With r2SCAN+D3(BJ), we obtain for monoclinic Hf3TaS2Te5Se (Pm) (biaxial ε_∥ = -3%, (010) plane) a largest Ta–ligand distance in the first coordination shell of 2.815 Å and a strain component in the direction normal to (010) of 1.014 %.
Calculations on orthorhombic ScWN3 (Pmc2_1) with RPA@r2SCAN (remark: doubtful: it includes the strain energy of another functional's geometry) yield a heat of formation of -0.85 eV/atom.